crystal & space group & case & functional & result \\
\hline
In₂GaAs₃ & R3 & Sn_{In} center (site 2 of 2), 1 of 8 replaced & HSE06 & calculated ε(lowest unoccupied) − ε(highest occupied) 0.000 eV \\
La2Sn2O7 & Fd-3m & Nd substituting for La, 1 in 8 & HSE06 & calculated ε(lowest unoccupied) − ε(highest occupied) 3.951 eV; total spin magnetic moment of the cell 1 μ_B; max. atomic spin moment ms 0.958 μ_B \\